Calculated properties

## O vacancy near the a-Al2O3/SnO(001) interface, distance from interface 1 into the SnO: 2.7 Å
TASK results
remark: one site in one model; shallow levels aren't counted; includes a wider rearrangement of the stack; a lower state of another sort isn't counted
lowest-energy charge state over the entire SnO bandgap: 2 e